Relaxed structures from a DFT study of these cases:
- the reaction Sc* + CO(g) → Sc(CO)* at a top Sc atom (originally bonded to 6 F) on ScF3(100) at its sixfold site
- the reaction Sc(CO)* + 3 F* → Sc vacancy + ScF3(CO)(g) at a top Sc atom (originally bonded to 6 F) on ScF3(100) at its sixfold site
- the reaction Sc* + 3 F* → Sc vacancy + ScF3(g) at a top Sc atom (originally bonded to 6 F) on ScF3(100) at its sixfold site
- the reaction Sc* + 3 F* + CO(g) → Sc vacancy + ScF3(CO)(g) at a top Sc atom (originally bonded to 6 F) on ScF3(100) at its sixfold site
- the etch reaction ScF3(s) + CO(g) → ScF3(CO)(g) of bulk ScF3 (Pm-3m)
- a top Sc atom (originally bonded to 6 F) carrying 1 CO on ScF3(100) at its sixfold site

They can include metastable forms and reference structures, such as a clean host or a free molecule. Learned potentials proposed many of the starting structures, and made any amorphous part.

A slab (CF90OSc30), relaxed in r2SCAN+rVV10 with the first 35 atoms held:
122
Lattice="12.7155 0 0 0 12.7155 0 0 0 32.5" pbc="T T F"
F 8.837 1.39 6.002
F 1.21 3.934 6.002
F 6.298 6.477 6
F 11.379 9.02 6.001
F 3.749 11.561 6.002
Sc 8.912 1.263 7.825
Sc 1.282 3.806 7.824
Sc 6.368 6.349 7.822
Sc 11.455 8.892 7.823
Sc 3.825 11.435 7.824
F 10.866 0.598 7.906
F 0.639 1.844 7.917
F 3.237 3.141 7.907
F 5.725 4.387 7.915
F 8.323 5.684 7.906
F 10.812 6.931 7.918
F 0.694 8.227 7.903
F 3.183 9.474 7.919
F 5.78 10.771 7.904
F 8.268 12.017 7.918
F 4.487 0.663 8.087
F 6.963 1.904 8.101
F 9.573 3.205 8.089
F 12.049 4.447 8.099
F 1.943 5.748 8.091
F 4.419 6.989 8.096
F 7.029 8.292 8.088
F 9.506 9.533 8.1
F 12.117 10.835 8.087
F 1.877 12.076 8.102
Sc 0.005 0.001 8.293
Sc 5.091 2.544 8.293
Sc 10.177 5.087 8.293
Sc 2.548 7.63 8.292
Sc 7.634 10.173 8.293
F 8.973 1.159 9.981
F 1.349 3.694 9.986
F 6.417 6.233 9.975
F 11.517 8.788 9.974
F 3.92 11.315 9.969
F 12.64 0.151 10.203
F 4.976 2.694 10.204
F 10.122 5.225 10.208
F 2.474 7.743 10.212
F 7.537 10.315 10.205
F 7 1.95 11.888
Sc 1.296 3.8 11.94
Sc 6.373 6.351 11.93
Sc 11.446 8.895 11.926
Sc 3.812 11.445 11.919
F 1.914 12.12 11.858
F 4.499 0.624 12.017
Sc 8.908 1.266 11.956
F 9.614 3.167 12.013
F 12.116 4.491 12.017
F 1.962 5.705 12.05
F 4.464 7.025 12.031
F 7.033 8.255 11.967
F 9.543 9.565 11.996
F 12.125 10.798 12.009
F 10.804 0.566 12.143
F 0.605 1.917 12.227
F 3.18 3.13 12.222
F 5.698 4.469 12.212
F 8.263 5.679 12.194
F 10.786 7.012 12.196
F 0.62 8.225 12.202
F 3.147 9.553 12.187
F 5.694 10.774 12.242
F 8.239 12.082 12.201
Sc 0.013 12.707 12.245
Sc 5.116 2.534 12.263
Sc 10.193 5.077 12.268
Sc 2.55 7.628 12.275
Sc 7.624 10.169 12.261
F 8.673 1.453 13.97
F 1.254 3.879 14.019
F 6.345 6.51 14
F 11.386 9.062 14.002
F 3.611 11.612 13.984
F 5.236 2.415 14.22
F 10.283 5.026 14.222
F 2.583 7.575 14.239
F 7.669 9.993 14.209
F 0.417 12.45 14.185
F 10.989 0.782 14.849
Sc 9.201 1.198 15.868
Sc 1.381 3.811 15.928
Sc 6.405 6.379 15.915
Sc 11.421 8.932 15.913
Sc 3.706 11.519 15.9
F 5.615 10.858 16.042
F 8.456 12.051 15.951
Sc 12.454 0.113 16.083
F 3.234 3.142 16.135
F 5.827 4.483 16.118
F 8.285 5.746 16.132
F 10.889 7.043 16.123
F 9.713 3.106 16.193
F 0.598 8.356 16.177
F 3.162 9.626 16.178
F 4.455 0.598 16.278
F 7.255 1.817 16.299
F 0.616 1.945 16.251
F 12.239 4.454 16.285
F 1.971 5.672 16.254
F 4.527 6.984 16.257
F 6.99 8.233 16.319
F 9.561 9.482 16.304
Sc 7.59 10.223 16.325
F 11.976 10.859 16.284
Sc 5.298 2.492 16.354
Sc 10.25 5.071 16.357
Sc 2.565 7.655 16.374
F 1.843 12.133 16.361
F 10.723 0.591 17.172
F 7.521 10.426 18.144
F 5.149 2.621 18.175
F 10.199 5.169 18.186
F 2.505 7.715 18.204
C 0.271 12.706 18.564
O 0.496 12.656 19.661

A slab (CF90OSc30), relaxed in r2SCAN+rVV10 with the first 35 atoms held:
122
Lattice="12.7155 0 0 0 12.7155 0 0 0 32.5" pbc="T T F"
F 8.837 1.39 6.002
F 1.21 3.934 6.002
F 6.298 6.477 6
F 11.379 9.02 6.001
F 3.749 11.561 6.002
Sc 8.912 1.263 7.825
Sc 1.282 3.806 7.824
Sc 6.368 6.349 7.822
Sc 11.455 8.892 7.823
Sc 3.825 11.435 7.824
F 10.866 0.598 7.906
F 0.639 1.844 7.917
F 3.237 3.141 7.907
F 5.725 4.387 7.915
F 8.323 5.684 7.906
F 10.812 6.931 7.918
F 0.694 8.227 7.903
F 3.183 9.474 7.919
F 5.78 10.771 7.904
F 8.268 12.017 7.918
F 4.487 0.663 8.087
F 6.963 1.904 8.101
F 9.573 3.205 8.089
F 12.049 4.447 8.099
F 1.943 5.748 8.091
F 4.419 6.989 8.096
F 7.029 8.292 8.088
F 9.506 9.533 8.1
F 12.117 10.835 8.087
F 1.877 12.076 8.102
Sc 0.005 0.001 8.293
Sc 5.091 2.544 8.293
Sc 10.177 5.087 8.293
Sc 2.548 7.63 8.292
Sc 7.634 10.173 8.293
F 8.989 1.183 9.988
F 1.377 3.772 9.968
F 6.447 6.242 9.977
F 11.541 8.839 9.98
F 3.894 11.346 9.976
F 12.602 0.056 10.207
F 5.022 2.66 10.214
F 10.051 5.13 10.205
F 2.449 7.722 10.209
F 7.536 10.315 10.206
Sc 8.92 1.276 11.942
F 0.695 1.88 11.949
Sc 1.278 3.799 11.923
Sc 6.37 6.357 11.93
Sc 3.829 11.434 11.929
F 4.42 0.649 12.043
F 6.991 1.874 12.03
F 12.069 4.402 12.001
F 4.439 6.94 11.951
F 10.867 6.959 11.982
F 6.97 8.286 12.02
Sc 11.456 8.892 11.956
F 9.53 9.527 11.976
F 1.894 12.021 12.005
F 9.518 3.198 12.087
F 1.869 5.723 12.119
F 12.072 10.824 12.078
F 10.83 0.664 12.242
F 3.198 3.222 12.219
F 5.778 4.439 12.198
F 8.277 5.763 12.238
F 0.669 8.316 12.229
F 3.249 9.517 12.155
F 5.737 10.856 12.221
F 8.311 12.085 12.182
Sc 0.018 0.002 12.254
Sc 5.096 2.542 12.278
Sc 10.188 5.1 12.267
Sc 2.557 7.62 12.267
Sc 7.647 10.178 12.265
F 8.875 1.384 14.021
F 1.116 3.686 13.995
F 6.24 6.498 14
F 11.25 8.697 13.97
F 3.691 11.526 14.007
F 0.283 0.398 14.196
F 5.146 2.437 14.241
F 10.306 5.149 14.228
F 2.718 7.55 14.216
F 7.692 10.117 14.219
F 11.961 10.976 14.848
Sc 8.924 1.378 15.933
Sc 1.211 3.698 15.914
Sc 6.353 6.404 15.915
F 0.68 8.439 15.939
Sc 11.535 9.19 15.868
Sc 3.807 11.421 15.916
F 3.107 3.131 16.137
F 5.747 4.507 16.146
F 1.876 5.594 16.125
F 8.245 5.806 16.099
F 5.692 10.862 16.077
Sc 12.621 12.441 16.091
F 9.592 3.222 16.202
F 6.992 8.263 16.249
F 3.254 9.546 16.231
F 9.631 9.7 16.224
F 8.278 12.215 16.154
F 4.388 0.574 16.292
F 10.784 0.598 16.265
F 7.063 1.948 16.299
F 12.13 4.441 16.302
F 4.497 6.969 16.345
F 10.917 7.239 16.273
Sc 2.509 7.577 16.334
F 1.875 11.961 16.291
F 0.596 1.834 16.364
Sc 5.078 2.552 16.374
Sc 10.236 5.285 16.362
Sc 7.663 10.235 16.351
F 12.145 10.713 17.175
F 5.006 2.621 18.203
F 10.099 5.201 18.186
F 2.302 7.588 18.154
F 7.56 10.323 18.18
C 0.088 0.235 18.576
O 0.197 0.422 19.675

A slab (CF90OSc30), relaxed in r2SCAN+rVV10 with the first 35 atoms held:
122
Lattice="12.7155 0 0 0 12.7155 0 0 0 32.5" pbc="T T F"
F 8.837 1.39 6.002
F 1.21 3.934 6.002
F 6.298 6.477 6
F 11.379 9.02 6.001
F 3.749 11.561 6.002
Sc 8.912 1.263 7.825
Sc 1.282 3.806 7.824
Sc 6.368 6.349 7.822
Sc 11.455 8.892 7.823
Sc 3.825 11.435 7.824
F 10.866 0.598 7.906
F 0.639 1.844 7.917
F 3.237 3.141 7.907
F 5.725 4.387 7.915
F 8.323 5.684 7.906
F 10.812 6.931 7.918
F 0.694 8.227 7.903
F 3.183 9.474 7.919
F 5.78 10.771 7.904
F 8.268 12.017 7.918
F 4.487 0.663 8.087
F 6.963 1.904 8.101
F 9.573 3.205 8.089
F 12.049 4.447 8.099
F 1.943 5.748 8.091
F 4.419 6.989 8.096
F 7.029 8.292 8.088
F 9.506 9.533 8.1
F 12.117 10.835 8.087
F 1.877 12.076 8.102
Sc 0.005 0.001 8.293
Sc 5.091 2.544 8.293
Sc 10.177 5.087 8.293
Sc 2.548 7.63 8.292
Sc 7.634 10.173 8.293
F 8.996 1.134 9.976
F 1.319 3.686 10.02
F 6.407 6.246 9.969
F 11.505 8.74 9.972
F 3.901 11.317 9.973
F 12.629 0.216 10.193
F 5.049 2.678 10.205
F 10.135 5.252 10.206
F 2.477 7.786 10.208
F 7.551 10.329 10.209
F 12.13 10.801 11.841
Sc 8.921 1.272 11.926
Sc 6.367 6.355 11.924
Sc 11.459 8.896 11.921
Sc 3.834 11.437 11.924
F 4.514 0.616 11.985
F 7.03 1.938 11.983
F 9.592 3.17 11.97
Sc 1.288 3.808 12.024
F 12.082 4.476 12.047
F 1.957 5.726 11.984
F 4.469 7.034 12.01
F 7.035 8.269 11.989
F 9.555 9.569 11.988
F 1.919 12.105 11.956
F 8.257 5.699 12.128
F 10.81 0.583 12.224
F 3.193 3.119 12.192
F 5.707 4.467 12.215
F 0.627 8.245 12.222
F 3.162 9.557 12.199
F 8.25 12.101 12.216
Sc 0.012 12.698 12.192
F 0.614 1.883 12.275
Sc 5.107 2.536 12.267
Sc 10.182 5.087 12.267
F 10.794 7.023 12.266
Sc 2.554 7.621 12.273
Sc 7.646 10.171 12.267
F 5.715 10.779 12.251
F 8.919 1.429 14.007
F 1.278 3.971 14.012
F 6.352 6.509 13.991
F 11.428 9.207 13.991
F 3.674 11.621 13.994
F 5.268 2.35 14.204
F 10.051 4.985 14.21
F 2.629 7.562 14.229
F 7.745 10.061 14.222
F 12.694 12.27 14.161
F 0.616 1.792 15.562
Sc 8.914 1.311 15.921
F 3.215 3.15 15.908
Sc 6.381 6.373 15.909
Sc 11.472 8.953 15.896
Sc 3.832 11.449 15.897
F 12.078 4.444 16.013
F 10.837 7.092 16.011
F 5.706 10.832 16.038
Sc 0.035 0.014 16.086
Sc 1.278 3.763 16.082
F 5.786 4.486 16.062
F 0.617 8.333 16.106
F 3.21 9.593 16.108
F 8.363 12.126 16.092
F 8.236 5.753 16.213
F 4.436 0.565 16.314
F 10.83 0.637 16.266
F 7.068 1.853 16.278
Sc 5.082 2.552 16.333
F 9.552 3.129 16.349
Sc 10.217 5.115 16.342
F 1.915 5.686 16.288
F 4.531 6.982 16.298
F 7.014 8.235 16.276
F 9.629 9.564 16.311
Sc 2.557 7.599 16.373
Sc 7.657 10.187 16.354
F 1.928 12.068 16.354
F 12.098 10.821 16.462
F 1.101 3.088 17.819
F 5.061 2.681 18.159
F 10.294 5.292 18.163
F 2.502 7.851 18.187
F 7.562 10.365 18.174
C 0.239 0.712 18.492
O 0.293 0.926 19.588

A slab (CF90OSc30), relaxed in r2SCAN+rVV10 with the first 35 atoms held:
122
Lattice="12.7155 0 0 0 12.7155 0 0 0 32.5" pbc="T T F"
F 8.837 1.39 6.002
F 1.21 3.934 6.002
F 6.298 6.477 6
F 11.379 9.02 6.001
F 3.749 11.561 6.002
Sc 8.912 1.263 7.825
Sc 1.282 3.806 7.824
Sc 6.368 6.349 7.822
Sc 11.455 8.892 7.823
Sc 3.825 11.435 7.824
F 10.866 0.598 7.906
F 0.639 1.844 7.917
F 3.237 3.141 7.907
F 5.725 4.387 7.915
F 8.323 5.684 7.906
F 10.812 6.931 7.918
F 0.694 8.227 7.903
F 3.183 9.474 7.919
F 5.78 10.771 7.904
F 8.268 12.017 7.918
F 4.487 0.663 8.087
F 6.963 1.904 8.101
F 9.573 3.205 8.089
F 12.049 4.447 8.099
F 1.943 5.748 8.091
F 4.419 6.989 8.096
F 7.029 8.292 8.088
F 9.506 9.533 8.1
F 12.117 10.835 8.087
F 1.877 12.076 8.102
Sc 0.005 0.001 8.293
Sc 5.091 2.544 8.293
Sc 10.177 5.087 8.293
Sc 2.548 7.63 8.292
Sc 7.634 10.173 8.293
F 8.992 1.131 9.976
F 1.313 3.684 10.02
F 6.4 6.244 9.968
F 11.503 8.737 9.971
F 3.899 11.316 9.973
F 12.625 0.217 10.193
F 5.046 2.677 10.206
F 10.134 5.252 10.205
F 2.472 7.785 10.207
F 7.544 10.329 10.209
F 12.036 10.825 11.837
Sc 8.909 1.267 11.926
Sc 6.354 6.352 11.924
Sc 11.446 8.892 11.92
Sc 3.822 11.432 11.923
F 4.423 0.638 11.986
F 6.991 1.853 11.986
F 9.499 3.193 11.963
Sc 1.274 3.804 12.026
F 12.043 4.396 12.05
F 1.865 5.748 11.986
F 4.428 6.951 12.012
F 6.943 8.291 11.987
F 9.516 9.488 11.983
F 1.881 12.024 11.951
F 8.27 5.776 12.125
F 10.823 0.655 12.227
F 3.206 3.192 12.192
F 5.773 4.437 12.216
F 0.639 8.32 12.223
F 3.227 9.526 12.198
F 8.315 12.069 12.218
Sc -0.001 12.693 12.191
F 0.677 1.853 12.275
Sc 5.095 2.531 12.268
Sc 10.167 5.084 12.264
F 10.855 6.995 12.271
Sc 2.538 7.617 12.274
Sc 7.633 10.166 12.266
F 5.727 10.848 12.255
F 8.903 1.424 14.007
F 1.257 3.96 14.014
F 6.33 6.507 13.991
F 11.401 9.21 13.989
F 3.649 11.608 13.992
F 5.245 2.34 14.206
F 10.027 4.972 14.205
F 2.607 7.557 14.23
F 7.736 10.045 14.221
F 12.672 12.264 14.158
F 0.59 1.784 15.57
Sc 8.893 1.303 15.921
F 3.188 3.129 15.917
Sc 6.354 6.366 15.908
Sc 11.445 8.944 15.893
Sc 3.81 11.439 15.894
F 12.053 4.44 16.015
F 10.812 7.082 15.987
F 5.683 10.816 16.016
Sc 0.01 0.003 16.084
Sc 1.252 3.755 16.086
F 5.753 4.48 16.059
F 0.589 8.326 16.105
F 3.183 9.586 16.123
F 8.338 12.117 16.081
F 8.206 5.736 16.197
F 4.424 0.552 16.316
F 10.807 0.626 16.276
F 7.05 1.854 16.285
Sc 5.061 2.544 16.335
F 9.537 3.12 16.347
Sc 10.19 5.108 16.333
F 1.896 5.676 16.28
F 4.508 6.981 16.304
F 6.996 8.225 16.279
F 9.605 9.554 16.328
F 1.907 12.063 16.346
Sc 2.53 7.589 16.375
Sc 7.633 10.179 16.351
F 12.074 10.812 16.46
F 1.067 3.101 17.828
F 5.037 2.675 18.161
F 10.232 5.312 18.153
F 2.457 7.812 18.191
F 7.514 10.377 18.168
C 0.304 0.684 18.484
O 0.439 0.869 19.579
